Simulation summary

ωB97X-D3(BJ) predicts that gaseous WO2(OtBu)2⁺ (doublet, cation of: bis(tert-butoxo)dioxotungsten) has a length of the shortest bond between central W and ligand O of 1.683 angstrom, a longest W(center)–O(ligand) distance of 1.874 angstrom, a smallest O–W–O valence angle of 102 degrees and a widest angle at tungsten between two W–O bonds of 111 degrees.